- IrMn [P4/mmm, No. 123], +3.6% [110]/[001] shear strain: DFT (r2SCAN) (remark: doubtful: the result may have an error that comes from the set-up or the analysis) largest spin moment on one atom 3.447 μB
- Tl2MnSnTe4 [I-42m]: DFT (PBEsol) largest spin moment on one atom 4.086 μB
- BaNiC$_{2}$O$_{6}$ [R$\bar{3}$m, No. 166]: LAK (remark: not the ground state) largest spin moment on one atom 1.761 μB
- Ti$_{2}$CoN$_{2}$ [I4/mmm, No. 139], fixed Hf$_{2}$CoN$_{2}$ cell: hybrid DFT (HSE06) (remark: doubtful) largest spin moment on one atom 1.464 μB